Computed values

(110) VMnFeAl surface (F-43m), d_slab = 4.0 Å | r2SCAN (remark: doubtful) | mean distance to the nearest neighbour 2.442 Å | distance between the film's outermost nuclei 2.683 Å | shortest distance between two atoms 2.423 Å